nitrogen at the Σ5 (210)[001] symmetric tilt grain boundary in bcc molybdenum, A = 0.89 nm² per solute
functional: RPBE
remark: the same calculation in r2SCAN missed its lab check
minimum segregation energy over all sites, relative to an interstitial site in bulk Mo (negative if bound): -2.06 eV